Computed values

Compound  Case  Method  Remark  Result
methylated amorphous SiO2 (a model of SiOCH), with 2.8 Si-CH3 and 1.4 OH per nm²  reaction C3H9Si* + H2 → C3H10Si + H* at a full inhibitor layer of (diethylamino)trimethylsilane (bound by SiMe3(NEt2) + H* → SiC3H9* + C4H11N; 0.7 per nm²), 1.45 nm² cell  rev-vdW-DF2//r2SCAN+rVV10  r2SCAN+rVV10 missed its lab check on layers' densities and losses; one patch of a glass that a learned potential made; the slab may have a lower form  activation barrier (from the adsorbed state) 2.57 eV; transition-state energy (relative to the separated reactants) 2.49 eV; reaction energy (from the separated reactants to the adsorbed products) 0.88 eV; reaction energy (from the separated reactants to the separated products) 1.32 eV; desorption energy of the gaseous product 0.44 eV
clean (101) surface of anatase TiO2  etch step *TiF2 + HF(g) → *TiF2-F + H (on 1 O) (HF splitting its H-F bond; once the site has reacted with 2 HF), 1.16 nm^2 surface supercell  r2SCAN+rVV10  not checked against measurements; a lower path may exist  activation barrier (from the adsorbed state) 0.54 eV; transition-state energy (relative to the separated reactants) -0.21 eV; reverse barrier 0.24 eV
Cl-passivated Si(001)-(2×1) with +1.5% biaxial in-plane strain  reaction H(g) + Cl* → HCl(g) (abstraction by a radical) at a surface Si atom, periodic surface cell, 2.44 nm²  rev-vdW-DF2//r2SCAN+rVV10  r2SCAN+rVV10 missed its lab check on barriers  activation barrier (from the adsorbed state) 0.12 eV; transition-state energy (relative to the separated reactants) 0.07 eV; reverse barrier (from the adsorbed products) 0.71 eV; overall barrier (largest rise from any state to a later one, desorption included) 0.14 eV
clean Ge(001)-2×1  reaction SiH3CH3(g) → SiH2CH3* + H* (dissociative adsorption) at neighbouring atoms of two dimers in one row (bare Ge and bare Ge), 2.56 nm² cell  r2SCAN+rVV10  this method missed its lab check on barriers  activation barrier (from the adsorbed state) 0.63 eV; transition-state energy (relative to the separated reactants) 0.15 eV; reverse barrier 1.59 eV; overall barrier (largest rise from any state to a later one) 0.63 eV
β-Si3N4(0001) with 6.0 NH2 and 6.0 NH per nm²  reaction N-Hf(NEtMe)3* + NH3 → N-Hf(NH2)(NEtMe)2* + HNEtMe (co-reactant's ligand exchange; following N-H* + Hf(NEtMe)4 → N-Hf(NEtMe)3* + HNEtMe; the grafted Hf is bonded to one NH and one NH2 of the surface), 1.50 nm² cell  HSE06-D3(BJ)//r2SCAN+rVV10  r2SCAN+rVV10 missed its lab check on barriers  activation barrier (from the adsorbed state) 1.02 eV; transition-state energy (relative to the separated reactants) 0.31 eV; reverse barrier (from the adsorbed products) 0.31 eV
Si0.5Ge0.5(100)-(2×1):H (one H per dimer atom)  etch step (*Si)2Si(OH)2 + H2O(g) → (*Si)Si(OH)3 + *SiH (H2O breaking the Si-Si back bond; once the site has reacted with 1 H2O), central Si, starting bonds to O/O/Si/Si = 1.64/1.65/2.36/2.36 Å, dissociation of the 2.36 Å bond, 1.22 nm² per cell  r2SCAN+rVV10  this method missed its lab check on barriers; one random arrangement of the alloy  activation barrier (from the adsorbed state) 1.30 eV; transition-state energy (relative to the separated reactants) 0.78 eV; reverse barrier 1.72 eV
4H-SiC(0001), with one H on each top Si atom  reaction Si-H* + HfCl4 → Si-HfCl3* + HCl, 0.98 nm² cell  HSE06-D3(BJ)//r2SCAN+rVV10  r2SCAN+rVV10 missed its lab check on barriers; on the hexagonally stacked one of this polytype's two terraces  activation barrier (from the adsorbed state) 2.60 eV; transition-state energy (relative to the separated reactants) 2.08 eV
bare TiN(100)  reaction [C4H7O]* + Ru(chd)(CO)3 → [C4H7O]Ru(chd)(CO)2* + CO (Ru(chd)(CO)3 = tricarbonyl(1,3-cyclohexadiene)ruthenium) at a full inhibitor layer of butanal (bound by butanal → C4H7O* + ½ H2; 5.6 per nm²), less one molecule per cell,, 1.78 nm² cell  rev-vdW-DF2//r2SCAN+rVV10  not checked against measurements; its electronic state is in doubt  activation barrier (from the adsorbed state) 2.76 eV